compound & space group & system & method & remark & result \\
\hline
chalcopyrite copper gallium diselenide & - & $\mathrm{Mn_{Cu}}$, -1.6% biaxial strain in the (001) plane, 1/8 doping & WC & doubtful: it includes the strain energy of another functional's geometry & substitution energy 0.82 eV \\
FePb$_{2}$TaO$_{6}$ & Fm$\bar{3}$m & - & r2SCAN & doubtful: it includes the strain energy of another functional's geometry & enthalpy of formation -2.06 eV atom⁻¹ \\
TiNbSi4 & Amm2 & neutral Ti vacancy, 30-atom cell, from the pure elements & PBE & doubtful: it includes the strain energy of another functional's geometry & defect formation enthalpy ΔH$_{f}$ 1.93 eV \\
ordered AlP$_{0.375}$As$_{0.625}$ & Cm & $\mathrm{As_{P}}$[0] (site 2 of 3), 32-atom supercell, elemental reference states & PBE+D3(BJ) & doubtful: it includes the strain energy of another functional's geometry & defect formation enthalpy ΔH$_{f}$ 0.21 eV \\